Calculated properties

compound & case & functional & remark & result \\
\hline
gas-phase reaction TaCp(CO)4 → TaCp(CO)3 + CO & - & rev-vdW-DF2//PBE0-D3(BJ) & not checked against measurements; a ground state's spin is unsure & reaction enthalpy at 298 K 231.7 kJ mol⁻¹ \\
gas-phase ligand exchange Cu(iPr-amd) + AlCl3 → CuCl + Al(iPr-amd)Cl2 & iPr-amd: N,N'-diisopropylacetamidinate & PBE0-D3(BJ)//ωB97X-D3(BJ) & not checked against measurements & enthalpy of reaction at 298 K -150.3 kJ mol⁻¹ \\
gas-phase reaction TaBr5 + H2O → TaBr4(OH) + HBr & - & r2SCAN-D4//PBE0-D3(BJ) & not checked against measurements & reaction enthalpy at 298 K -8.7 kJ mol⁻¹ \\
gas-phase reaction Al(CH3CH(CH2)CH3)2(Me-amd) → Al(CH3CH(CH2)CH3)2 + Me-amd & Me-amd: N,N'-dimethylacetamidinate & PBE0-D3(BJ) & not checked against measurements & reaction enthalpy at 298 K 481.5 kJ mol⁻¹; reaction entropy ΔS at T = 298 K and p = 1 bar 198 J/(mol K) \\
gas-phase reaction AlH2Br → AlH + HBr & - & ωB97M-V//PBE0-D3(BJ) & this method missed its lab check & reaction enthalpy at 298 K 269.1 kJ mol⁻¹ \\
gas-phase reaction CH3CHCHC(CH3)O → CH3C(O)CHCHCH2 + H & - & optB88-vdW//PBE0-D3(BJ) & not checked against measurements & reaction enthalpy at 298 K 339.8 kJ mol⁻¹ \\
gas-phase reaction SbH2(OMe) → SbH3 + HCHO & - & ωB97M-V//PBE0-D3(BJ) & not checked against measurements & reaction enthalpy at 298 K 86.7 kJ mol⁻¹; ΔG$_{r}$ at 298 K and 1 bar 44 kJ mol⁻¹; ΔG$_{r}$ at 500 K and 1 bar 15 kJ mol⁻¹; ΔG$_{r}$ at 700 K and 1 bar -13 kJ mol⁻¹ \\
gas-phase reaction Si(CH3)3(N(CH3)2) → Si(CH3)3(N(CH2)(CH3)) + H & - & CCSD(T)//PBE0-D3(BJ) & not checked against measurements & reaction enthalpy at 298 K 379.3 kJ mol⁻¹ \\
metathesis reaction MoF₅ + AlCl₃ → MoClF₄ + AlCl₂F in the gas phase & - & ωB97M-V//ωB97X-D3(BJ) & not checked against measurements & enthalpy of reaction at 298 K -23.9 kJ mol⁻¹; Gibbs free energy of reaction at 100 °C and 1 bar -25.0 kJ mol⁻¹; Gibbs free energy of reaction at 200 °C and 1 bar -25.6 kJ mol⁻¹; Gibbs free energy of reaction at 300 °C and 1 bar -26.3 kJ mol⁻¹; Gibbs free energy of reaction at 400 °C and 1 bar -27.1 kJ mol⁻¹ \\
the gas-phase abstraction NiCl2 + H → NiCl + HCl & - & CCSD(T)//ωB97X-D3(BJ) & the same calculation in ωB97M-V missed its lab check on transition metals' reaction enthalpies & enthalpy of reaction at 298 K -69.2 kJ mol⁻¹ \\
the gas-phase reaction TaCl4(StBu) → TaCl4(SH) + Me2C=CH2 & - & r2SCAN-D4//PBE0-D3(BJ) & not checked against measurements & reaction enthalpy at 298 K 72.1 kJ mol⁻¹ \\
gas-phase reaction Al(CH3O)Cl2 → Al(HCHO)Cl + HCl & - & RPBE//PBE0-D3(BJ) & not checked against measurements & reaction enthalpy at 298 K 335.8 kJ mol⁻¹ \\
gas-phase reaction Al(CH3)2Cl → Al(CH3)Cl + CH3 & - & RPBE//PBE0-D3(BJ) & not checked against measurements & reaction enthalpy at 298 K 305.9 kJ mol⁻¹ \\
gas-phase ligand exchange Pt(MeCp)(CH3)3 + SiH2I2 → Pt(MeCp)(CH3)2I + SiH2ICH3 & - & r2SCAN-D4//ωB97X-D3(BJ) & not checked against measurements & enthalpy of reaction at 298 K -45.1 kJ mol⁻¹ \\
the gas-phase reaction Hf(iPr)(NMe2)3 → HfH(NMe2)3 + propene & - & ωB97M-V//PBE0-D3(BJ) & not checked against measurements & reaction enthalpy at 298 K 96.4 kJ mol⁻¹; ΔG$_{r}$ at 298 K and 1 bar 47 kJ mol⁻¹; ΔG$_{r}$ at 500 K and 1 bar 12 kJ mol⁻¹; ΔG$_{r}$ at 700 K and 1 bar -24 kJ mol⁻¹ \\
gas-phase reaction Al(hfac)(CH3)2 → Al(CH3)2 + hfac & hfac: hexafluoroacetylacetonate & CCSD(T)//PBE0-D3(BJ) & not checked against measurements & reaction enthalpy at 298 K 582.1 kJ mol⁻¹ \\
gas-phase conversion of BCl$_{3}$ to BCl$_{2}$OCH$_{3}$ via protonolysis by CH$_{3}$OH with release of HCl & - & PBE0-D3(BJ)//ωB97X-D3(BJ) & - & enthalpy of reaction at 298 K -63.2 kJ mol⁻¹ \\
the gas-phase ligand exchange WO2Cl2 + AlH3 → WH(O)2Cl + AlH2Cl & - & PW6B95-D3(BJ)//ωB97X-D3(BJ) & not checked against measurements & enthalpy of reaction at 298 K -33.3 kJ mol⁻¹ \\
gas-phase reaction Al(MeCp)I2 → Al(MeCp)I + I & - & CCSD(T)//PBE0-D3(BJ) & not checked against measurements & reaction enthalpy at 298 K 314.5 kJ mol⁻¹ \\
gas-phase reaction Al(acac)I2 → Al(acac)I + I & acac: acetylacetonate & r2SCAN-D4//PBE0-D3(BJ) & not checked against measurements & reaction enthalpy at 298 K 352.0 kJ mol⁻¹ \\
gas-phase conversion of WF$_{6}$ to W(SiH$_{3}$)F$_{5}$ via silylation by SiH$_{4}$ with release of HF & - & PW6B95-D3(BJ)//ωB97X-D3(BJ) & not checked against measurements & enthalpy of reaction at 298 K 155.9 kJ mol⁻¹ \\
gas-phase reaction Al(CH3)ClI → AlI + CH3Cl & - & r2SCAN+rVV10//PBE0-D3(BJ) & not checked against measurements & reaction enthalpy at 298 K 312.4 kJ mol⁻¹ \\
the gas-phase reaction Al(C2H5)2I → AlH(C2H5)I + C2H4 & - & r2SCAN-D4//PBE0-D3(BJ) & the same calculation in ωB97M-V missed its lab check & reaction enthalpy at 298 K 132.0 kJ mol⁻¹ \\
the gas-phase reaction CH3NC(CH3)NCO → CH3NC(CH3)N + CO & - & r2SCAN-D4//PBE0-D3(BJ) & not checked against measurements; a species has a lower, rearranged form & reaction enthalpy at 298 K 324.7 kJ mol⁻¹ \\
vapor-phase ligand metathesis of Ta(CH$_{3}$)$_{3}$Cl$_{2}$ with BH$_{3}$ giving TaH(CH$_{3}$)$_{3}$Cl and BH$_{2}$Cl & - & PBE0-D3(BJ)//ωB97X-D3(BJ) & not checked against measurements & enthalpy of reaction at 298 K 78.5 kJ mol⁻¹ \\
the gas-phase reaction MoF6 + SiH(NH2)3 → MoHF5 + SiF(NH2)3 & second reactant: a molecular model of a hydride on nitride; surface modeled: silicon nitride & PW6B95-D3(BJ)//ωB97X-D3(BJ) & not checked against measurements & enthalpy of reaction at 298 K -52.6 kJ mol⁻¹ \\
the gas-phase reaction AlH2(MeCp) → AlH3 + cyclo[C(CH2)CHCHCHCH] & - & CCSD(T)//PBE0-D3(BJ) & the same calculation in ωB97M-V missed its lab check & reaction enthalpy at 298 K 190.2 kJ mol⁻¹ \\
gas-phase reaction Ru(C2H5)Cp(CO)2 + cyclo[NHSiH2NHSiH2] → Ru(cyclo[NSiH2NHSiH2])Cp(CO)2 + C2H6 & second reactant: a molecular model of a silazane ring of two Si; surface modeled: silicon nitride & PBE0-D3(BJ)//ωB97X-D3(BJ) & not checked against measurements; a structure keeps a stray imaginary mode & enthalpy of reaction at 298 K 0.4 kJ mol⁻¹ \\
gas-phase conversion of InCl$_{3}$ to In(SiH$_{3}$)Cl$_{2}$ via silylation by Si$_{2}$H$_{6}$ with release of SiH$_{3}$Cl & - & ωB97M-V//ωB97X-D3(BJ) & not checked against measurements & enthalpy of reaction at 298 K -38.8 kJ mol⁻¹; Gibbs free energy of reaction at 100 °C and 1 bar -44.3 kJ mol⁻¹; Gibbs free energy of reaction at 200 °C and 1 bar -45.2 kJ mol⁻¹; Gibbs free energy of reaction at 300 °C and 1 bar -46.0 kJ mol⁻¹; Gibbs free energy of reaction at 400 °C and 1 bar -46.6 kJ mol⁻¹ \\
gas-phase reaction TaF4(NEt2) → TaF4(NHEt) + C2H4 & - & ωB97M-V//PBE0-D3(BJ) & not checked against measurements & reaction enthalpy at 298 K 74.6 kJ mol⁻¹; ΔG$_{r}$ at 298 K and 1 bar 24 kJ mol⁻¹; ΔG$_{r}$ at 500 K and 1 bar -12 kJ mol⁻¹; ΔG$_{r}$ at 700 K and 1 bar -48 kJ mol⁻¹ \\
gas-phase reaction Al(CH3CH2CH2CH2)(CH3)2 → Al(C2H4)(CH3)2 + C2H5 & - & CCSD(T)//PBE0-D3(BJ) & not checked against measurements & reaction enthalpy at 298 K 315.5 kJ mol⁻¹ \\
the gas-phase reaction (CH3)3CNH2 → CH3C(CH3)CH3 + NH2 & - & rev-vdW-DF2//PBE0-D3(BJ) & not checked against measurements & reaction enthalpy at 298 K 346.3 kJ mol⁻¹ \\